Relaxed structures from a DFT study of interstitial H near the interface of Al2O3 on Ge(001)

They can include metastable forms and reference structures, such as a clean host or a free molecule. Learned potentials proposed many of the starting structures, and made any amorphous part.

A periodic cell (Al52Ge96H5O90, charge -1), relaxed in r2SCAN:
243
Lattice="11.3521 0 0 0 11.3521 0 0.9681 0.4424 29.8057" pbc="T T T"
O 8.552 8.774 0.082
Ge 5.08 10.641 0.435
Ge 2.125 2.038 0.526
Ge 4.436 4.293 0.466
Ge 7.497 1.477 0.703
Ge 10.616 4.919 0.785
Ge 1.095 6.582 0.862
Ge 7.48 7.482 0.864
Ge 9.896 9.744 0.918
Ge 3.366 0.354 1.866
Ge 0.321 3.044 1.91
Ge 5.98 2.979 1.925
Ge 3.109 5.774 1.978
Ge 5.851 8.849 1.991
Ge 8.857 5.885 2.129
Ge 0.258 8.515 2.12
Ge 8.788 0.115 2.21
Ge 1.789 10.169 3.249
Ge 10.311 1.598 3.409
Ge 7.349 4.443 3.386
Ge 4.491 7.301 3.353
Ge 4.638 1.628 3.5
Ge 1.772 4.33 3.47
Ge 7.35 10.047 3.563
Ge 10.196 7.268 3.652
Ge 0.376 0.165 4.79
Ge 8.799 2.997 4.784
Ge 5.945 5.884 4.793
Ge 3.081 8.7 4.774
Ge 5.984 0.171 4.922
Ge 3.172 2.977 4.916
Ge 0.329 5.778 4.887
Ge 8.783 8.692 4.998
Ge 1.743 1.555 6.306
Ge 7.429 1.602 6.288
Ge 10.216 4.388 6.261
Ge 4.573 4.46 6.269
Ge 7.352 7.236 6.32
Ge 1.717 7.275 6.26
Ge 4.519 10.081 6.253
Ge 10.274 10.148 6.276
Ge 3.148 0.133 7.714
Ge 8.839 0.183 7.695
Ge 0.282 2.985 7.687
Ge 5.975 3.013 7.675
Ge 3.131 5.847 7.668
Ge 8.811 5.814 7.691
Ge 0.281 8.666 7.673
Ge 5.937 8.687 7.695
Ge 4.571 1.583 9.119
Ge 10.239 1.586 9.134
Ge 1.714 4.427 9.097
Ge 7.403 4.401 9.108
Ge 4.531 7.26 9.1
Ge 10.219 7.252 9.121
Ge 1.698 10.078 9.094
Ge 7.395 10.106 9.1
Ge 6.004 0.177 10.541
Ge 11.669 0.162 10.512
Ge 3.076 2.949 10.506
Ge 8.806 2.99 10.543
Ge 5.978 5.844 10.469
Ge 11.647 5.828 10.537
Ge 3.096 8.661 10.503
Ge 8.776 8.661 10.523
Ge 4.542 4.415 11.824
Ge 4.511 10.098 11.881
Ge 10.212 10.136 11.889
Ge 1.682 1.554 12.016
Ge 7.425 1.585 12.011
Ge 10.26 4.369 11.961
Ge 7.348 7.234 11.951
Ge 1.69 7.288 11.975
Ge 5.927 3.066 13.306
Ge 3.151 5.792 13.272
Ge 8.81 5.784 13.307
Ge 5.848 8.655 13.293
Ge 11.616 8.784 13.351
Ge 3.121 11.448 13.376
Ge 8.928 11.539 13.421
Ge 11.531 2.87 13.475
Ge 7.318 10.105 14.575
Ge 4.635 1.508 14.709
Ge 1.779 4.326 14.668
Ge 10.181 7.309 14.663
Ge 7.503 4.285 14.778
Ge 4.46 7.218 14.777
Ge 1.661 10.161 14.914
Ge 10.112 1.639 15.184
Ge 11.713 5.878 15.845
Ge 6.255 6.005 15.919
Ge 6.386 0.463 15.977
Ge 8.568 8.621 15.977
Ge 3.098 2.795 16.118
Ge 2.763 8.374 16.184
Ge 7.921 2.393 16.39
Ge 0.545 0.397 16.55
O 7.402 7.294 16.607
O 1.422 7.058 16.878
H 10.974 5.2 17.018
O 1.762 1.898 17.117
H 5.798 11.442 17.324
O 6.346 3.038 17.411
O 9.104 9.491 17.375
O 3.534 9.191 17.512
O 3.573 3.54 17.704
O 5.871 5.755 17.678
O 8.667 2.237 18.124
O 11.697 10.948 18.071
O 6.511 9.244 18.227
Al 6.683 7.389 18.345
Al 5.248 4.184 18.366
Al 1.802 3.089 18.563
Al 0.93 6.75 18.593
Al 4.797 9.228 18.671
O 1.596 5.043 18.846
Al 7.002 2.301 19.006
O 11.391 3.016 19.03
Al 8.341 9.409 18.98
O 5.754 1.154 19.287
O 5.092 7.599 19.275
O 8.135 7.585 19.344
O 1.24 8.275 19.302
O 10.712 6.207 19.387
Al 11.698 9.776 19.396
Al 9.832 2.19 19.552
O 6.477 3.845 19.729
O 4.319 4.949 19.831
O 10.055 9.169 19.844
Al 11.174 4.569 20.042
O 4.46 10.28 20.055
O 7.731 10.639 20.121
O 2.5 3.008 20.244
Al 9.735 7.455 20.299
Al 6.025 11.194 20.312
O 8.062 1.889 20.435
Al 2.586 4.833 20.351
Al 4.537 6.616 20.521
O 10.232 0.704 20.593
O 1.322 10.781 20.649
O 9.754 3.733 20.702
O 2.891 6.544 21
Al 3.024 10.468 21.138
Al 5.782 4.294 21.252
O 1.003 5.005 21.337
Al 8.539 11.664 21.413
O 5.807 6.063 21.576
Al 11.603 0.459 21.67
Al 8.477 3.073 21.684
O 8.789 6.967 21.797
O 11.193 7.463 21.827
Al 2.713 2.369 21.903
Al 1.393 6.717 21.86
O 3.461 0.689 22.025
O 4.571 3.329 22.087
O 6.303 11.55 22.071
O 6.384 8.621 22.161
O 3.05 9.124 22.199
O 0.958 1.921 22.343
Al 7.077 7.082 22.254
O 7.286 4.15 22.372
O 8.877 1.659 22.653
O 8.551 10.382 22.756
Al 4.901 0.593 23.093
Al 9.996 7.158 23.07
Al 6.812 9.919 23.189
O 11.307 10.926 23.195
O 2.582 3.272 23.505
O 1.902 6.576 23.567
Al 3.791 9.137 23.747
Al 4.299 3.462 23.848
O 7.393 6.479 23.932
H 2.852 6.936 23.886
O 5.1 10.368 23.89
Al 9.807 10.302 24.04
Al 0.902 2.71 24.078
Al 7.124 4.619 24.124
O 10.431 5.826 24.207
O 9.988 8.486 24.216
O 4.845 1.839 24.337
Al 8.882 1.859 24.365
O 4.107 7.51 24.363
O 10.304 2.943 24.452
O 5.302 4.821 24.505
O 7.392 2.809 24.609
Al 1.077 10.962 24.61
Al 12.14 5.935 24.74
O 2.6 10.078 24.749
O 7.134 9.146 24.902
O 1.334 1.285 25.101
O 9.044 11.599 25.068
O 0.898 4.272 25.186
Al 9.943 4.443 25.408
Al 4.888 6.377 25.45
Al 7.672 7.495 25.385
O 11.212 10.113 25.606
O 8.171 4.779 25.68
Al 10.723 8.308 25.965
Al 5.202 1.501 26.094
O 12.071 7.061 26.076
O 6.603 0.411 26.232
Al 6.451 10.005 26.347
Al 7.328 3.295 26.37
O 6.328 6.922 26.441
O 9.065 7.658 26.442
Al 3.26 10.201 26.435
O 3.75 0.632 26.518
O 2.768 3.159 26.674
O 3.761 5.926 26.715
O 5.68 3.027 26.816
Al 8.415 11.712 26.808
Al 2.154 1.494 26.85
O 8.55 2.196 26.916
Al 0.919 3.884 26.976
O 2.758 8.555 27.008
O 4.893 9.612 26.959
O 10.465 4.12 27.052
Al 2.148 6.896 27.309
O 1.704 11.026 27.27
O 7.953 9.989 27.372
O 11.943 2.227 27.521
Al 11.289 10.611 27.498
O 10.007 0.434 27.634
Al 3.452 4.418 27.636
O 10.749 8.93 27.674
Al 10.159 2.324 27.811
O 1.757 5.162 27.852
Al 9.019 8.694 28.009
Al 6.427 6.854 28.28
Al 3.887 8.639 28.478
O 6.297 5.213 28.842
O 8.019 7.486 28.916
H 5.604 10.556 28.902
O 2.63 1.433 28.975
O 2.567 7.356 29.009
O 5.266 7.806 29.055
Al 2.157 11.107 29.053
H 11.017 5.134 29.203
O 3.988 3.873 29.314
O 11.794 10.825 29.342
O 9.618 2.677 29.45
O 3.33 9.977 29.454
O 7.384 0.795 29.616

A periodic cell (Al52Ge96H5O90, charge +1), relaxed in r2SCAN:
243
Lattice="11.3521 0 0 0 11.3521 0 0.9681 0.4424 29.8057" pbc="T T T"
O 8.518 8.762 0.086
Ge 5.025 10.602 0.437
Ge 2.054 1.982 0.543
Ge 4.395 4.267 0.495
Ge 7.472 1.454 0.701
Ge 10.594 4.908 0.765
Ge 1.077 6.569 0.851
Ge 7.454 7.462 0.851
Ge 9.869 9.73 0.898
Ge 3.357 0.346 1.907
Ge 5.976 2.97 1.931
Ge 0.296 3.06 1.944
Ge 3.081 5.768 1.987
Ge 5.832 8.829 1.996
Ge 8.848 5.883 2.129
Ge 0.235 8.502 2.101
Ge 8.769 0.097 2.203
Ge 1.756 10.154 3.241
Ge 10.282 1.581 3.41
Ge 7.339 4.438 3.392
Ge 4.471 7.287 3.358
Ge 4.636 1.628 3.515
Ge 1.762 4.33 3.49
Ge 7.336 10.032 3.56
Ge 10.187 7.259 3.65
Ge 0.365 0.166 4.799
Ge 8.801 3.004 4.805
Ge 5.938 5.885 4.803
Ge 3.085 8.715 4.785
Ge 5.983 0.162 4.927
Ge 3.166 2.973 4.929
Ge 0.318 5.775 4.894
Ge 8.772 8.68 4.997
Ge 1.737 1.549 6.31
Ge 7.418 1.593 6.295
Ge 10.219 4.388 6.277
Ge 4.564 4.457 6.277
Ge 7.347 7.231 6.327
Ge 1.702 7.274 6.261
Ge 4.521 10.085 6.264
Ge 10.257 10.136 6.275
Ge 3.144 0.132 7.717
Ge 8.844 0.187 7.712
Ge 0.284 2.982 7.693
Ge 5.98 3.022 7.691
Ge 8.809 5.812 7.698
Ge 3.134 5.864 7.685
Ge 0.279 8.676 7.691
Ge 5.938 8.685 7.7
Ge 4.566 1.577 9.119
Ge 10.244 1.591 9.144
Ge 1.709 4.425 9.104
Ge 7.412 4.403 9.12
Ge 10.212 7.248 9.129
Ge 4.538 7.27 9.115
Ge 1.706 10.081 9.104
Ge 7.39 10.102 9.107
Ge 11.678 0.166 10.517
Ge 3.096 2.966 10.526
Ge 5.991 5.853 10.479
Ge 3.103 8.668 10.515
Ge 8.788 8.673 10.544
Ge 6.014 0.19 10.555
Ge 8.811 2.99 10.554
Ge 11.654 5.838 10.553
Ge 4.565 4.422 11.835
Ge 4.517 10.106 11.883
Ge 10.233 10.139 11.899
Ge 1.69 1.55 12.02
Ge 7.442 1.588 12.03
Ge 10.257 4.372 11.966
Ge 7.353 7.239 11.968
Ge 1.703 7.296 11.986
Ge 5.942 3.071 13.318
Ge 3.176 5.802 13.271
Ge 8.832 5.804 13.335
Ge 5.875 8.697 13.315
Ge 11.629 8.791 13.363
Ge 3.151 11.463 13.402
Ge 8.952 11.534 13.431
Ge 11.557 2.891 13.479
Ge 7.356 10.116 14.621
Ge 4.662 1.521 14.735
Ge 1.805 4.34 14.664
Ge 10.198 7.331 14.693
Ge 7.465 4.341 14.787
Ge 4.484 7.23 14.764
Ge 1.656 10.178 14.922
Ge 10.139 1.633 15.168
Ge 11.769 5.916 15.852
Ge 6.458 0.525 15.995
Ge 6.27 6.076 15.991
Ge 8.569 8.601 16.036
Ge 3.116 2.812 16.114
Ge 2.795 8.392 16.164
Ge 7.965 2.488 16.377
Ge 0.588 0.44 16.584
O 7.469 7.265 16.693
O 1.493 7.105 16.856
H 11.051 5.239 17.036
O 1.787 1.916 17.11
O 6.391 3.152 17.395
O 9.125 9.51 17.397
H 5.943 11.543 17.383
O 3.576 9.151 17.5
O 3.587 3.567 17.667
O 5.781 5.868 17.725
O 8.726 2.344 18.075
O 11.752 10.979 18.101
O 6.495 9.185 18.209
Al 5.269 4.24 18.398
Al 6.616 7.368 18.526
Al 1.867 3.148 18.582
Al 1.006 6.777 18.602
Al 4.8 9.205 18.694
O 1.694 5.11 18.853
Al 7.069 2.434 18.989
O 11.438 3.071 19.001
Al 8.352 9.396 18.989
O 5.784 1.317 19.269
O 1.298 8.307 19.298
O 10.771 6.232 19.387
O 8.142 7.598 19.405
Al 11.725 9.781 19.411
Al 9.887 2.237 19.542
O 5.08 7.701 19.58
O 6.644 3.981 19.744
O 4.392 4.787 19.841
O 10.082 9.174 19.858
Al 11.231 4.588 20.05
O 4.478 10.407 19.953
O 7.721 10.671 20.069
O 2.508 3.03 20.25
Al 6.04 11.317 20.238
Al 9.774 7.456 20.318
O 8.129 1.902 20.363
Al 2.742 4.928 20.35
O 10.284 0.711 20.57
O 9.798 3.752 20.703
O 1.376 10.716 20.72
Al 5.651 4.435 21.141
O 3.012 6.576 21.142
Al 3.111 10.498 21.1
O 1.082 4.994 21.322
Al 4.577 7.526 21.268
Al 8.575 0.331 21.358
Al 8.43 3.136 21.618
Al 11.635 0.459 21.672
O 5.677 6.136 21.71
O 8.803 6.998 21.818
O 11.227 7.426 21.841
Al 2.744 2.402 21.891
Al 1.424 6.645 21.878
O 3.468 0.667 22.041
O 3.512 9.009 22.032
O 6.28 11.52 22.023
O 4.604 3.304 22.082
O 6.229 8.51 22.158
O 0.988 1.91 22.349
Al 7.099 6.984 22.279
O 7.295 4.242 22.354
O 8.827 1.684 22.594
O 8.523 10.345 22.689
Al 4.928 0.625 23.083
Al 10.02 7.136 23.085
Al 6.785 9.894 23.117
O 11.283 10.911 23.18
O 2.598 3.279 23.51
O 1.868 6.604 23.615
Al 4.323 3.467 23.827
Al 3.872 9.137 23.775
H 2.81 6.914 23.913
O 5.13 10.392 23.896
O 7.419 6.468 23.958
Al 9.771 10.278 23.997
Al 0.92 2.702 24.069
Al 7.126 4.604 24.108
O 10.429 5.803 24.225
O 9.989 8.476 24.214
O 4.841 1.84 24.343
Al 8.87 1.854 24.307
O 4.153 7.503 24.348
O 10.302 2.918 24.445
O 5.312 4.809 24.528
O 7.378 2.79 24.588
Al 1.05 10.946 24.591
O 2.588 10.034 24.662
Al 12.124 5.907 24.778
O 7.126 9.123 24.846
O 9.023 11.585 25.016
O 1.333 1.259 25.088
O 0.907 4.243 25.204
Al 9.926 4.406 25.414
Al 7.667 7.487 25.391
Al 4.895 6.348 25.459
O 11.214 10.092 25.605
O 8.16 4.746 25.685
Al 10.716 8.292 25.968
Al 5.178 1.486 26.091
O 12.053 7.031 26.112
O 6.585 0.398 26.211
Al 7.306 3.265 26.349
Al 6.433 9.992 26.293
O 9.058 7.641 26.441
Al 3.237 10.169 26.401
O 3.726 0.596 26.493
O 6.322 6.919 26.452
O 2.762 3.118 26.704
O 3.757 5.896 26.724
Al 2.132 1.46 26.819
O 5.659 3.007 26.831
Al 8.398 11.696 26.762
O 8.524 2.173 26.916
O 4.876 9.589 26.914
Al 0.918 3.849 26.992
O 2.746 8.527 26.994
O 10.461 4.087 27.059
Al 2.143 6.859 27.314
O 7.928 9.967 27.335
O 1.691 10.988 27.251
O 11.93 2.184 27.519
Al 11.265 10.593 27.475
O 9.981 11.76 27.608
Al 3.464 4.375 27.652
O 10.725 8.919 27.678
Al 10.139 2.294 27.796
O 1.765 5.123 27.878
Al 8.992 8.678 27.99
Al 6.396 6.846 28.284
Al 3.876 8.626 28.465
O 6.199 5.207 28.853
O 8.002 7.46 28.914
H 5.557 10.554 28.888
O 2.605 1.383 28.997
O 2.566 7.337 29.007
Al 2.131 11.06 29.029
O 5.265 7.829 29.067
H 10.986 5.087 29.195
O 11.768 10.808 29.328
O 9.598 2.634 29.447
O 3.946 3.799 29.389
O 3.309 9.948 29.462
O 7.323 0.774 29.667

A periodic cell (Al52Ge96H5O90, charge +1), relaxed in r2SCAN:
243
Lattice="11.3521 0 0 0 11.3521 0 0.9681 0.4424 29.8057" pbc="T T T"
O 8.509 8.742 0.069
Ge 5.016 10.576 0.419
Ge 2.043 1.957 0.53
Ge 4.386 4.242 0.481
Ge 7.461 1.429 0.682
Ge 10.582 4.884 0.749
Ge 1.063 6.545 0.834
Ge 7.448 7.443 0.838
Ge 9.861 9.709 0.88
Ge 3.348 0.321 1.89
Ge 5.967 2.945 1.914
Ge 0.286 3.037 1.929
Ge 3.071 5.746 1.968
Ge 5.824 8.808 1.982
Ge 8.839 5.86 2.114
Ge 0.224 8.48 2.084
Ge 8.76 0.075 2.186
Ge 1.747 10.13 3.224
Ge 4.462 7.264 3.341
Ge 10.272 1.558 3.393
Ge 7.329 4.414 3.375
Ge 4.628 1.604 3.498
Ge 1.753 4.309 3.472
Ge 7.329 10.01 3.544
Ge 10.179 7.237 3.635
Ge 0.356 0.143 4.782
Ge 8.792 2.982 4.787
Ge 5.928 5.862 4.786
Ge 3.076 8.692 4.768
Ge 5.975 0.14 4.91
Ge 3.158 2.951 4.91
Ge 0.311 5.753 4.877
Ge 8.764 8.658 4.981
Ge 1.694 7.252 6.244
Ge 4.513 10.062 6.246
Ge 1.728 1.527 6.291
Ge 7.41 1.571 6.278
Ge 4.555 4.434 6.26
Ge 10.21 4.366 6.259
Ge 7.338 7.208 6.309
Ge 10.249 10.114 6.258
Ge 8.836 0.164 7.694
Ge 0.276 2.959 7.675
Ge 5.972 2.999 7.673
Ge 3.127 5.841 7.668
Ge 8.801 5.79 7.679
Ge 0.272 8.654 7.673
Ge 5.93 8.663 7.683
Ge 3.136 11.462 7.698
Ge 4.559 1.554 9.101
Ge 10.236 1.568 9.126
Ge 1.701 4.402 9.085
Ge 7.405 4.381 9.102
Ge 4.531 7.248 9.098
Ge 10.204 7.226 9.11
Ge 1.699 10.059 9.086
Ge 7.382 10.079 9.089
Ge 6.006 0.168 10.536
Ge 3.088 2.942 10.506
Ge 8.803 2.967 10.535
Ge 5.984 5.83 10.461
Ge 11.646 5.817 10.534
Ge 3.096 8.646 10.498
Ge 8.78 8.651 10.526
Ge 11.671 11.495 10.498
Ge 4.558 4.398 11.814
Ge 10.251 4.35 11.945
Ge 4.51 10.083 11.867
Ge 10.226 10.116 11.88
Ge 1.684 1.526 12.001
Ge 7.435 1.564 12.011
Ge 7.347 7.216 11.95
Ge 1.696 7.274 11.967
Ge 3.17 5.779 13.249
Ge 5.933 3.047 13.299
Ge 8.826 5.782 13.316
Ge 5.87 8.674 13.297
Ge 11.622 8.768 13.345
Ge 3.142 11.438 13.385
Ge 8.947 11.512 13.411
Ge 11.551 2.869 13.455
Ge 1.799 4.317 14.639
Ge 7.354 10.092 14.604
Ge 4.654 1.498 14.717
Ge 4.476 7.208 14.743
Ge 10.194 7.305 14.676
Ge 7.456 4.32 14.766
Ge 1.645 10.155 14.907
Ge 10.13 1.618 15.143
Ge 11.766 5.888 15.834
Ge 6.453 0.502 15.974
Ge 6.261 6.054 15.971
Ge 8.567 8.576 16.02
Ge 3.11 2.793 16.092
Ge 2.785 8.365 16.143
Ge 7.954 2.469 16.358
Ge 0.575 0.43 16.559
O 7.465 7.239 16.674
O 1.498 7.068 16.833
H 11.047 5.209 17.015
O 1.778 1.899 17.085
O 6.381 3.13 17.376
O 9.127 9.478 17.383
H 5.942 11.519 17.363
O 3.587 9.132 17.463
O 3.58 3.548 17.644
O 5.777 5.844 17.706
O 8.716 2.325 18.054
O 11.721 10.99 18.083
O 6.5 9.162 18.19
Al 5.257 4.218 18.379
Al 6.621 7.343 18.503
Al 1.857 3.128 18.56
Al 1.004 6.761 18.588
Al 4.802 9.183 18.663
O 1.684 5.087 18.832
Al 7.059 2.413 18.969
O 11.43 3.05 18.981
Al 8.352 9.369 18.976
O 5.776 1.294 19.249
O 1.289 8.317 19.225
O 10.771 6.212 19.366
O 8.141 7.571 19.394
Al 11.709 9.773 19.377
Al 9.88 2.217 19.52
O 5.077 7.677 19.548
O 6.632 3.958 19.726
O 4.379 4.765 19.823
O 10.075 9.156 19.847
O 4.473 10.381 19.926
Al 11.228 4.569 20.034
O 7.714 10.648 20.05
O 2.503 2.999 20.224
Al 6.034 11.292 20.214
O 8.121 1.881 20.341
Al 2.725 4.908 20.329
Al 9.784 7.434 20.314
O 10.274 0.69 20.549
O 9.79 3.733 20.681
O 1.365 10.698 20.692
Al 5.636 4.411 21.121
O 2.986 6.562 21.102
Al 3.1 10.479 21.063
Al 4.552 7.49 21.222
O 1.082 4.951 21.309
Al 8.569 11.662 21.335
Al 11.625 0.435 21.649
Al 8.421 3.115 21.595
O 5.658 6.114 21.692
O 8.794 6.982 21.813
O 11.226 7.382 21.802
Al 2.724 2.379 21.868
Al 1.432 6.587 21.936
O 3.457 0.642 22.018
O 3.503 8.988 22.004
O 6.268 11.495 22.001
O 4.595 3.279 22.066
O 6.21 8.485 22.15
O 0.974 1.885 22.328
O 7.287 4.222 22.332
Al 7.086 6.961 22.259
O 8.813 1.662 22.572
O 8.511 10.323 22.669
Al 4.918 0.612 23.056
Al 10.033 7.11 23.063
Al 6.777 9.873 23.092
O 11.271 10.886 23.158
O 2.584 3.249 23.492
O 1.887 6.588 23.623
Al 3.842 9.157 23.732
Al 4.303 3.44 23.808
O 7.375 6.444 23.944
O 5.117 10.374 23.874
Al 0.902 2.683 24.05
Al 9.759 10.25 23.975
Al 7.123 4.575 24.086
H 3.18 7.026 24.051
O 10.419 5.784 24.212
O 9.974 8.45 24.195
O 4.829 1.816 24.326
Al 8.861 1.83 24.285
O 4.11 7.468 24.343
O 10.292 2.891 24.422
O 5.299 4.78 24.511
O 7.368 2.764 24.566
O 2.574 10.016 24.644
Al 1.032 10.926 24.572
Al 12.143 5.897 24.735
O 7.104 9.094 24.827
O 9.012 11.559 24.995
O 1.321 1.237 25.067
O 0.879 4.222 25.187
Al 9.938 4.391 25.388
Al 7.664 7.463 25.367
Al 4.913 6.277 25.48
O 11.205 10.064 25.586
O 8.159 4.721 25.657
Al 10.707 8.258 25.95
Al 5.17 1.465 26.074
O 12.026 6.991 26.11
O 6.575 11.726 26.192
Al 7.306 3.241 26.326
Al 6.425 9.97 26.276
O 6.316 6.893 26.438
O 9.044 7.619 26.425
Al 3.224 10.149 26.388
O 3.718 0.574 26.477
O 2.754 3.097 26.681
O 3.747 5.868 26.716
Al 8.39 11.672 26.741
Al 2.12 1.44 26.794
O 5.658 2.986 26.808
O 8.515 2.145 26.898
O 4.864 9.555 26.876
Al 0.9 3.829 26.97
O 10.444 4.058 27.044
O 2.734 8.497 26.965
O 1.681 10.966 27.231
Al 2.111 6.835 27.297
O 7.918 9.943 27.316
O 11.922 2.161 27.499
Al 11.255 10.566 27.454
Al 3.441 4.348 27.646
O 9.973 11.735 27.587
O 10.714 8.894 27.66
Al 10.129 2.271 27.776
O 1.751 5.096 27.866
Al 8.983 8.656 27.972
Al 6.391 6.824 28.277
Al 3.855 8.594 28.442
O 6.194 5.185 28.84
O 7.992 7.441 28.9
H 5.548 10.521 28.873
O 2.594 1.362 28.983
O 2.542 7.317 28.987
O 5.248 7.804 29.044
Al 2.12 11.041 29.009
H 10.973 5.062 29.178
O 11.759 10.785 29.309
O 9.589 2.607 29.428
O 3.935 3.776 29.374
O 3.299 9.925 29.429
O 7.313 0.749 29.648
